Computed values

PET-MAD-S 1.6 (machine-learned potential) gives Ag2 Au2 Ba3 In2 (Cm, no. 8) an atomic volume of 29.7 Å^3/atom.
hybrid DFT (HSE06) predicts that a neutral P interstitial in In4Ga3P2As5 (R3m) (42-atom cell) (remark: doubtful: a hybrid seldom loses a moment, so this one has probably kept a false state from its start) has a total spin magnetic moment of the cell of 0.000 Bohr magnetons and a largest atomic spin magnetic moment of 0.000 Bohr magnetons.
DFT (PBEsol) gives C4 Li1 N4 Na3 (Pm, no. 6) a D_calc of 1.038 g/cm3, a mean nearest-neighbor separation of 1.561 Å, a lattice parameter a of 7.484 Å, a unit cell dimension b of 4.063 Å, a cell parameter along the c axis of 9.471 Å and a β (conventional cell) of 91.99 deg.
DFT (PBEsol) predicts that Ca_{Al}⁰ in Al3 Ca2 Pt1 (R-3m, no. 166) (24-atom supercell, referenced to the pure elements) has a formation energy of 1.75 eV.
DFT (r2SCAN) gives V_{Al}⁰ (next to 8 Al and 4 Ti) in Ag1 Al2 Ti1 (P4mm, no. 99) (32-atom supercell, referenced to the pure elements) a formation energy of 1.70 eV.
hybrid DFT (HSE06) gives S_{Se} (site 2 of 3) in Pb4 Se5 Sn1 (R-3m, no. 166) (x_S = 20%) a calculated widest gap in the density of states around EF of 0.532 eV and a calculated electronic gap between occupied and empty levels of 0.532 eV.
DFT (r2SCAN) predicts that a (010) slab of zirconia (C2/m, no. 12) (slab thickness = 10.4 Å) has a VBM depth below vacuum of 5.89 eV.
DFT (r2SCAN) gives Y substituting for Ba in Ba2CuO3 (Immm) (25% Y) a D(E) averaged from about 0.4 eV below to about 0.4 eV above EF of 0.252 states/eV per atom.
DFT-LDA gives a (010) slab of Hf4 Pd1 Rh1 (Cmmm, no. 65) (slab thickness = 10.5 Å) a workfunction of 3.51 eV.
mTASK gives V_{S}⁰ in Li5 P1 S1 (P4/mmm, no. 123) (supercell size: 56 atoms) a calculated widest gap in the density of states around EF of 2.872 eV and a calculated electronic gap between occupied and empty levels of 2.872 eV.
HISS gives a (001) slab of In6 Sc5 Ti1 (Immm, no. 71) (slab thickness = 13.3 Å) (remark: doubtful: it includes the strain energy of another functional's geometry) a γ_surf of 1.10 J/m2.
hybrid DFT (HSE06) predicts that a (110) slab of Ba2 In1 Sr1 (I-4, no. 82) (slab thickness = 10.0 Å) (remark: doubtful: it includes the strain energy of another functional's geometry) has a γ_surf of 0.38 J/m2.
DFT (r2SCAN) gives Co3 Ni9 Ru2 Zn2 (Fmm2, no. 42) a total magnetic moment per atom of 0.77 μB/atom.
hybrid DFT (HSE06) gives the (010) surface of La2YIn3Te6 (C2/m) (13.3 Å film) a calculated minimum direct band gap of 1.302 eV.
hybrid DFT (HSE06) gives Hf_{Lu} (site 2 of 2) in X1-LSO (substituted fraction x = 1/8) (remark: doubtful: differences from other cells or methods may come from unequal k-meshes, smearings or other settings) a largest atomic spin magnetic moment of 0.277 Bohr magnetons.
DFT (PBEsol) predicts that Al_{As} (site 1 of 2) in As4 La5 S1 (Fmmm, no. 69) (substituted fraction x = 1/12) has a substitution energy of 3.53 eV.
hybrid DFT (HSE06) predicts that a (010) slab of O4 Sc1 Y1 (Cm, no. 8) (slab thickness = 3.5 Å) has a calculated band gap Eg of 4.19 eV.
DFT (PBEsol) predicts that Ta_{Nb} (next to 8 Nb) in Mo7 Nb9 (Pm-3m, no. 221) (substituted fraction x = 1/18) has a substitution energy of 0.01 eV.
DFT (r2SCAN) gives orthorhombic molybdenum digermanide a D(E) averaged from about 0.4 eV below to about 0.4 eV above EF of 0.141 states/eV per atom.
r2SCAN+D3(BJ)+SOC predicts that Al4 Cu1 Ir2 (R-3m, no. 166) (remark: doubtful: it includes the strain energy of another functional's geometry) has an E_f of -0.75 eV atom⁻¹.
DFT (r2SCAN) predicts that V_{Rb}⁰ (site 3 of 3) in Cu2 K1 P2 Rb3 (Pm, no. 6) (supercell size: 32 atoms) (remark: doubtful: the moment doesn't fit the electron count, so bands are partly filled on this k-mesh) has a total spin magnetic moment of the cell of 0.512 Bohr magnetons and a largest atomic spin magnetic moment of 0.061 Bohr magnetons.
DFT (PBEsol) gives Al4 Ga1 P2 Sb3 (Cm, no. 8) an atomic volume of 25.2 Å^3/atom.
DFT (PBEsol) predicts that the (001) surface of IrGaGe2 (Cmcm) (11.7 Å film) has a D(E) averaged from about 0.2 eV below to about 0.2 eV above EF of 0.328 states/eV per atom.
DFT (PBEsol) gives Sc4GeN3 (P63/mmc) a compression modulus of 160 GPa.